First-principles data

Q: What does DFT-r2SCAN give for tetragonal Ti₂V₂Co [I4/mmm, #139]?
A: The cell volume per atom is 13.9 A^3/atom.

Task: estimate the r²SCAN+rVV10 result for orthorhombic Sc₃Ni₂Ga₉ [Immm, #71].
Answer: shear elastic modulus 61 GPa and Young's modulus (Y) 152 GPa

Task: estimate the r²SCAN+rVV10 result for triclinic Hg₈Cd₃TiTe₁₂ [P1, #1].
Answer: net magnetic moment μ 0.00 μB/atom

Q: What does DFT-PBEsol give for tetragonal LaScSb [I4/mmm, #139]?
A: The cell volume per atom is 27.6 A^3/atom.

Task: estimate the DFT-HSE06 result for BaCu2SnS4 [I222].
Answer: computed energy band gap 1.96 eV
Measurements on BaCu2SnS4 (trigonal, P31) find a band gap of 1.96 eV.

Q: What does RPA on RPBE's orbitals, for r²SCAN+rVV10's lowest face give for CuTlAs [P4/nmm]?
A: The E_surf (RPA) is 0.26 J m-2.

Task: estimate the DFT-r2SCAN result for monoclinic Ca₁₂Ni₆Pt₆BP₁₂ [Pm, #6] (non-spin-polarized).
Answer: ρ_calc 5.75 g cm⁻³, E_coh 4.68 eV/atom and D(EF) 0.154 per eV per atom

Task: estimate the DFT-r2SCAN result for the (010) surface of Ta4Nb4Ru [C2/m].
Answer: surface energy σ 2.52 J m-2

Q: What does DFT-r2SCAN give for rhombohedral Ca₄N₂HBr [R-3m, #166]?
A: The ρ_calc is 3.08 g cm⁻³, the energy relative to competing phases is 7 meV/atom and the E_coh is 3.99 eV/atom.

Q: What does derived from HSE06, and from the study of doping limits (r²SCAN+rVV10, against HSE06's band edges) give for orthorhombic Al₅Sb₃Te₃ [P222₁, #17]?
A: The doping-limit window width is 1.28 eV.

Q: What does DFT-r2SCAN give for Cu2AlBS4 [I-4]?
A: The ρ_calc is 3.77 g cm⁻³, the energy relative to competing phases is 12 meV/atom and the E_coh is 4.36 eV/atom.

Task: estimate the DFT-r2SCAN result for CuAlTeSe [I212121].
Answer: cell volume per atom 24.4 A^3/atom

Q: What does DFT-r2SCAN give for hexagonal Hf₃Nb₂As₃ [P6₃/mcm, #193]?
A: The formation energy per atom is -0.80 eV/atom.

Q: What does DFT-HSE06 give for BiCuOSe [P4/nmm]?
A: The net magnetic moment μ is 0.00 μB/atom.

Task: estimate the DFT-HSE06 result for corundum-type In₂O₃.
Answer: electron complexity factor (HSE06) 1, HSE06 conduction-band effective mass in the light-mass direction 0.21 m0, HSE06 electron effective mass along the heaviest direction 0.22 m0, assured Nv*K* for electrons (HSE06) 1, assured conduction-band density of states effective mass at the HSE06 level 0.21 m0 and smallest HSE06 direct gap between the first and second conduction bands near the band edge (up to 5 eV) 4.38 eV

Task: estimate the DFT-PBEsol result for rhombohedral Hf₅Al₂C₃ [R-3m, #166].
Answer: ρ_calc 10.53 g cm⁻³, energy relative to competing phases 3 meV/atom and D(EF) 0.26 per eV per atom